With r2SCAN on HSE06 geometries, we obtain for a sodium substitutional on indium in zinc-blende indium(III) phosphide in No. 216 (charge -1, spin 1/2, about C3v symmetry, nucleus: P with 3 In at 2.50 to 2.51 Å and 1 Na at 2.66 Å, 4.55 Å from the atom with the most spin, mean of 3 alike) (remark: the isotropic part lacks core polarization) an isotropic ³¹P hyperfine coupling a of 15.0 MHz and an axial ³¹P hyperfine coupling b (A∥ = a + 2b) of 8.19 MHz. With DD-PBE0 on HSE06 geometries, we obtain for a pair made of a missing phosphorus atom and a zinc substitutional on gallium in zinc-blende gallium(III) phosphide (charge +1, spin 1/2, about C3v symmetry, nucleus: P with 4 Ga at 2.32 to 2.39 Å, 2.32 Å from the atom with the most spin, mean of 3 alike) (remark: this charge is never the stable one; the isotropic part lacks core polarization) an isotropic ³¹P hyperfine coupling a of 6.78 MHz and an axial ³¹P hyperfine coupling b (A∥ = a + 2b) of 7.80 MHz.